First-principles data

BiNbO₄ (bismuth niobate) (space group P1̄), substitutional nitrogen impurity at the oxygen site (N_O), 2i, frac. coords. 0.42 0.45 0.23, growth conditions minimizing the defect's E_form / r2SCAN with HSE06 band edges / formation energy with the Fermi level at midgap 2.63 eV
Se6 Sn2 Te1 (space group C2/m), substitutional antimony impurity at the tellurium site (Sb_Te), at the defect's most favorable μ limit / r2SCAN+rVV10 with HSE06 band edges / formation energy with the Fermi level at midgap 0.22 eV
Mg2Al2S5 (space group P-3m1), Ni on Mg's site, in the growth that favours it most / r2SCAN+rVV10 with HSE06 band edges / formation energy with the Fermi level at midgap 0.32 eV
cuspidine (Ca₄Si₂O₇F₂), substitutional dysprosium impurity at the calcium site (Dy_Ca), 4e site, x = 0.03, y = 0.08, z = 0.32, in the growth limit that most favours the defect / r2SCAN with HSE06 band edges / formation energy with the Fermi level at midgap -1.07 eV
chalcopyrite CdGeP2 (space group I-42d), Cd vacancy, in the growth that favours it most / r2SCAN with HSE06 band edges / formation energy with the Fermi level at midgap 1.51 eV
SnGeO4 (space group Cmmm), interstitial Ge, in the growth that favours it most / r2SCAN with HSE06 band edges (remark: further charges may be stable) / formation energy with the Fermi level at midgap 0.48 eV
Ruddlesden–Popper Nd₂Ti₂O₅S₂, substitutional fluorine impurity at the oxygen site (F_O), at (0, 0.5, 0.1), Wyckoff 8g, synthesis conditions most conducive to this defect / r2SCAN with HSE06 band edges (remark: further charges may be stable) / formation energy with the Fermi level at midgap -0.37 eV
CuAu-type copper indium sulfide, copper vacancy (V_Cu), at the defect's most favorable μ limit / r2SCAN with HSE06 band edges / formation energy with the Fermi level at midgap 0.28 eV
Al4SiC4 (space group P63mc), interstitial Si, in the growth that favours it most / r2SCAN with HSE06 band edges (remark: further charges may be stable) / formation energy with the Fermi level at midgap 3.01 eV
MgBeSe2 (space group I-42d), interstitial Se, in the growth that favours it most / r2SCAN with HSE06 band edges (remark: further charges may be stable) / formation energy with the Fermi level at midgap 1.98 eV
NaVO2F2 (space group P21), F vacancy, site 2a at 0.36 0.5 0.24, in the growth that favours it most / r2SCAN with HSE06 band edges (remark: further charges may be stable) / formation energy with the Fermi level at midgap -0.10 eV
Cd7 Mg1 Te8 (space group F4̄3m), tellurium vacancy (V_Te), 16e site, x = 0.62, y = 0.62, z = 0.62, in the growth limit that most favours the defect / r2SCAN+rVV10 with HSE06 band edges (remark: further charges may be stable) / formation energy with the Fermi level at midgap 1.76 eV
Ag2 Cd1 Ge1 S4 (space group Pmn2₁), substitutional fluorine impurity at the sulfur site (F_S), 2a (0, 0.38, 0.87), allowed μi giving the lowest defect ΔHf / r2SCAN with HSE06 band edges / formation energy with the Fermi level at midgap 0.86 eV
Bi3SbO7 (space group P-1), N on O's site, site 2i at 0.09 0.93 0.27, in the growth that favours it most / r2SCAN with HSE06 band edges / formation energy with the Fermi level at midgap 2.42 eV
Cu2 Te3 Ti1 (space group C2/m), titanium-on-copper antisite (Ti_Cu), 4i, frac. coords. 0.05 0 0.15, growth conditions minimizing the defect's E_form / r2SCAN with HSE06 band edges / formation energy with the Fermi level at midgap 0.94 eV
Al2 Ga1 P3 (space group Cc), aluminum self-interstitial (Alᵢ), at the defect's most favorable μ limit / r2SCAN with HSE06 band edges (remark: further charges may be stable) / formation energy with the Fermi level at midgap 3.57 eV